{"formula": "InAl2BAs4", "sg": "R3m", "xc": "GGA-PBEsol", "theoretical energy gap [eV]": 0.00}